- amorphous HfO2 with 6.7 OH per nm², reaction O-H* + B2H6 → O-B2H5* + H2, 1.19 nm² cell, gas at 10 Pa: transition-state theory on r²SCAN+rVV10 (remark: this method missed its lab check on sticking probabilities; a lower path may exist; one patch of a glass that a learned potential made; other bonds change too) lg(r_net / s⁻¹) per site, competing pathways excluded, T = 150 °C -1.6, lg(r_net / s⁻¹) per site, competing pathways excluded, T = 250 °C -1.2, lg(r_net / s⁻¹) per site, competing pathways excluded, T = 350 °C -1.0, lg(r_net / s⁻¹) per site, competing pathways excluded, T = 450 °C -0.9
- bare Ru(0001), reaction Ru(tmm)(CO)3 → C7H5O3Ru* + H* (by C-H scission; Ru(tmm)(CO)3 = tricarbonyl(trimethylenemethane)ruthenium) at a full inhibitor layer of CF3C2H4SH (bound by CF3C2H4SH → C3H4SF3* + ½ H2; 5.7 per nm²), 1.57 nm² cell, gas at 10 Pa: transition-state theory on rev-vdW-DF2//r²SCAN+rVV10 (remark: not checked against measurements; a surface atom is drawn up, over an unknown barrier; from a constrained structure, not a true saddle; the final products' energy is unknown; with estimated vibrations) lg(r_net / s⁻¹) per site, competing pathways excluded, T = 150 °C -89.5, lg(r_net / s⁻¹) per site, competing pathways excluded, T = 250 °C -72.7, lg(r_net / s⁻¹) per site, competing pathways excluded, T = 350 °C -61.2
- H/O/TiN(111) with a full O layer on the next-layer N sites and an H:O ratio of 1:3, H sitting on O, reaction O-H* + Hf(MeCp)2Me(OMe) → O-Hf(MeCp)2(OMe)* + CH4 (Hf(MeCp)2Me(OMe) = methoxo(methyl)bis(methylcyclopentadienyl)hafnium), at a gas pressure of 10 Pa, in a 1.62 nm² simulation cell: transition-state theory on optB88-vdW//r²SCAN+rVV10 (remark: r2SCAN+rVV10 missed its lab check on sticking probabilities; a lower path may exist) lg(r_net / s⁻¹) per site, competing pathways excluded, T = 150 °C 1.2, lg(r_net / s⁻¹) per site, competing pathways excluded, T = 250 °C 0.4, lg(r_net / s⁻¹) per site, competing pathways excluded, T = 350 °C -0.2, lg(r_net / s⁻¹) per site, competing pathways excluded, T = 450 °C -0.7
- clean (110) facet of W, reaction [C4H9S]* + AlEt3 → Et* + [C4H9S]AlEt2 (AlEt3 = triethylaluminium) at a full inhibitor layer of butanethiol (bound by BuSH → C4H9S* + ½ H2; 6.1 per nm²), at a gas pressure of 10 Pa, in a 1.48 nm² simulation cell: transition-state theory on optB88-vdW//r²SCAN+rVV10 (remark: not checked against measurements; an inhibitor lifts off the surface, over an unknown barrier; from a constrained structure, not a true saddle; the final products' energy is unknown; with estimated vibrations) lg(r_net / s⁻¹) per site, competing pathways excluded, T = 150 °C -48.6, lg(r_net / s⁻¹) per site, competing pathways excluded, T = 250 °C -40.0, lg(r_net / s⁻¹) per site, competing pathways excluded, T = 350 °C -34.1
- methylated amorphous SiO2 (a model of SiOCH), with 2.8 Si-CH3 and 1.4 OH per nm², carrying the product of O-H* + Ru(acac)2(CO)2 → O-Ru(acac)(CO)2* + Hacac, reaction Ru(acac)(CO)2* + H2 → RuH(CO)2* + Hacac, 1.45 nm² cell, gas at 10 Pa: transition-state theory on optB88-vdW//r²SCAN+rVV10 (remark: not checked against measurements; one patch of a glass that a learned potential made; the slab may have a lower form) lg(r_net / s⁻¹) per site, competing pathways excluded, T = 150 °C -4.5, lg(r_net / s⁻¹) per site, competing pathways excluded, T = 250 °C -2.9, lg(r_net / s⁻¹) per site, competing pathways excluded, T = 350 °C -2.1, lg(r_net / s⁻¹) per site, competing pathways excluded, T = 450 °C -1.5